Q: What does optPBE-vdW give for MnAl (Pm-3m)?
A: The density of states within about 0.2 eV of the Fermi energy is 1.096 states/eV per atom, the average Fermi velocity is 2.521 10⁵ m/s, the degree of spin polarisation around EF is -82.73 % and the max. atomic spin moment ms is 1.849 μB.
Measurements on MnAl (τ, P4/mmm) find an ordered moment of 1.94 μB (for Mn).

Q: What does DFT-PBEsol give for Ti3Ag (Pm-3n) (-3% biaxial strain parallel to (001))?
A: The density of states within about 0.2 eV of the Fermi energy is 1.182 states/eV per atom, the strain energy is 26.16 meV per atom and the mean in-plane stress σ∥ (positive = tensile) is -9.056 GPa.

Q: What does r2SCAN-L give for YAu5 (P4/mmm)?
A: The density of states within about 0.2 eV of the Fermi energy is 0.318 states/eV per atom.

Task: estimate the HSE12s+SOC result for HfCoZn (Cmcm) (uniaxial strain ε = +0.75% along [100]).
Answer: density of states within about 0.2 eV of the Fermi energy 0.473 states/eV per atom